GdO(NO3) (space group Aem2) was studied in r²SCAN+rVV10, where its volumetric mass density equals 5.31 g/cm3, its ΔE vs. competing phases equals -5 meV per atom and its E_coh equals 5.24 eV per atom.
Within DFT-r2SCAN, tetragonal Fe3Pd8 (space group #139) is found to have a volumetric mass density of 10.76 g/cm3, a ΔE vs. competing phases of 16 meV per atom, an E_coh of 4.40 eV per atom and a DOS(EF) of 0.60 per eV per atom.
Within DFT-PBEsol, hexagonal ScTe (space group #194) is found to have a volumetric mass density of 5.88 g/cm3, a ΔE vs. competing phases of 9 meV per atom and a DOS(EF) of 0.52 per eV per atom. In experiments on ScTe (hexagonal, P63/mmc), the density is 5.65 g/cm³ (298 K).
Within r²SCAN+rVV10, orthorhombic Cu3Se2S (space group #44) is found to have a volumetric mass density of 5.58 g/cm3, a ΔE vs. competing phases of 22 meV per atom, an E_coh of 3.69 eV per atom and a DOS(EF) of 0.77 per eV per atom.
Within DFT-r2SCAN, Hf4PdAg (space group P4/mmm) is found to have a volumetric mass density of 12.93 g/cm3, a ΔE vs. competing phases of 2 meV per atom, an E_coh of 5.71 eV per atom and a DOS(EF) of 0.60 per eV per atom.
Within DFT-r2SCAN, Sc3Si2 (space group P4/mbm) is found to have a volumetric mass density of 3.27 g/cm3, a ΔE vs. competing phases of 54 meV per atom, an E_coh of 5.05 eV per atom and a DOS(EF) of 0.75 per eV per atom.
monoclinic Bi23TcTe24Se24 (space group #8) was studied in r²SCAN+rVV10, where its volumetric mass density equals 7.26 g/cm3, its ΔE vs. competing phases equals 72 meV per atom, its E_coh equals 2.90 eV per atom and its DOS(EF) equals 0.09 per eV per atom.
rhombohedral ordered Hg0.2Cd0.8S (space group #160) was studied in DFT-r2SCAN, where its volumetric mass density equals 5.28 g/cm3, its ΔE vs. competing phases equals 10 meV per atom and its E_coh equals 2.64 eV per atom. Experimentally, Hg0.2Cd0.8S (phase not stated) has a density of 5.492 g/cm³ (orthorhombic, calculated from X-ray cell).
rhombohedral BaGdO2 (space group #166) was studied in BEEF-vdW, where its volumetric mass density equals 7.54 g/cm3, its ΔE vs. competing phases equals 90 meV per atom and its DOS(EF) equals 0.52 per eV per atom.
ZrRhCu (space group Cmcm) was studied in DFT-r2SCAN, where its volumetric mass density equals 8.86 g/cm3, its ΔE vs. competing phases equals 9 meV per atom, its E_coh equals 5.58 eV per atom and its DOS(EF) equals 0.64 per eV per atom.
CuAlSnSe4 (space group I-4) was studied in r²SCAN+rVV10, where its volumetric mass density equals 5.07 g/cm3, its ΔE vs. competing phases equals 10 meV per atom and its E_coh equals 3.75 eV per atom.
Within DFT-r2SCAN, Nb3Mo7 (space group P4/mmm) is found to have a volumetric mass density of 9.69 g/cm3, a ΔE vs. competing phases of -3 meV per atom, an E_coh of 5.98 eV per atom and a DOS(EF) of 0.42 per eV per atom.